C2/m CoGe(100) on C2/m BaBiO3(111) by r2SCAN+rVV10 with HSE06 band edges (remark: this method failed a lab check: a barrier's change between two metals on one substrate) -> n-type Schottky barrier -0.07 eV, p-type Schottky barrier 0.66 eV
film of α-W(110) on hexagonal AlN(112̄0) by r2SCAN+rVV10 with HSE06 band edges (remark: this method failed a lab check: a barrier's change between two metals on one substrate) -> n-type Schottky barrier 2.50 eV, p-type Schottky barrier 3.14 eV
interface between Yb and 3C-SiC(001) by r2SCAN with HSE06 band edges (remark: this method failed its lab check) -> n-type Schottky barrier 0.44 eV, p-type Schottky barrier 1.78 eV
film of ScO₁.₂₉N₀.₁₄ on single-layer MoS₂ by r2SCAN with hybrid band edges (remark: a learned potential made the glass; this method failed its lab check) -> conduction-band edge of ScO1.29N0.14 above that of MoS2 2.758 eV, valence-band edge of MoS2 above that of ScO1.29N0.14 0.209 eV
interface between ScPd₂Ga and AlP(001) by r2SCAN with HSE06 band edges (remark: this method failed its lab check) -> n-type Schottky barrier 0.28 eV, p-type Schottky barrier 1.98 eV
film of CrB-type TaB(111) on trigonal Ge₂As₂Te₅(0001) by r2SCAN+rVV10 with HSE06 band edges (remark: this method failed a lab check: a barrier's change between two metals on one substrate) -> n-type Schottky barrier 0.04 eV, p-type Schottky barrier 0.42 eV
interface between TiNi₂Ga and ZnO(101̄0) by r2SCAN with HSE06 band edges (remark: this method failed its lab check) -> n-type Schottky barrier -0.22 eV, p-type Schottky barrier 2.72 eV
interface between TaN and CdSe(0001̄) by r2SCAN with HSE06 band edges (remark: this method failed a lab check: a barrier's change between two contacts on one III–V crystal; this method failed a lab check: a barrier's change between two nitrides or other such compounds on Si or Ge) -> n-type Schottky barrier -0.11 eV, p-type Schottky barrier 1.53 eV